DFT results

crystal; space group; case; method; remark; result
isolated slab with 8 metal-atom layers built from bulk ferroelectric Pca21 ZrO₂ in the (011) orientation; -; P ∥ c, 3 HCl(ads) per face, 38 Å² cell; r2SCAN+rVV10; "not checked against measurements; it may have no barrier to the lower form; only metastable"; cation layer 7–8 spacing change vs. bulk (layer 1 at the positive polar face) -0.6 %
amorphous Ga-Zn oxide (Ga:Zn = 2:1); -; "Ga atom (bonded to 4 O; 3.39 Å from the defect) at interstitial H (charge -1; as a hydroxyl; nearest metals Ga at 2.4 Å, Ga at 2.5 Å, Ga at 2.6 Å, Ga at 2.8 Å and Zn at 3.0 Å)"; LAK on r2SCAN geometries; "such values missed their lab check; a learned potential made the glass; metals trap two of the electrons; includes a lasting rearrangement of the glass"; ⁷¹Ga quadrupolar coupling constant C_Q 11.8 MHz
a single Zn adatom on Nb(110); -; -; r2SCAN+rVV10; this method missed its lab check on metal adatoms; E_ads (vs. isolated atom, negative = bound) -1.725 eV
InGaZnO4; P2/m; Zn on Ga's site next to a vacancy of O, Ga and Zn ordered in rows, charge 0, spin 1/2, on the O site with 2 Ga and 2 Zn at a mean 1.99 Å, about Cs symmetry, nucleus: In with 6 O at 2.15 to 2.21 Å, 3.57 Å from the atom with the most spin, mean of 2 alike; r2SCAN on HSE06 geometries; this charge is never the stable one; "quadrupolar coupling constant CQ of ¹¹⁵In 135 MHz; Voronoi spin population of the atom 0.003 electrons"